Calculated properties

| Formula | Space group | Method | Bulk modulus K [GPa] |
|---|---|---|---|
| tetragonal InCu$_{2}$LaGe | P4/nmm, #129 | DFT (PBEsol) | 96 |